Simulation summary

## single Ir adatom on clean NiAl(110)
rev-vdW-DF2 results
remark: the same calculation in r2SCAN+rVV10 missed its lab check on metal adatoms
Ead, free-atom reference (negative for exothermic adsorption): -5.950 eV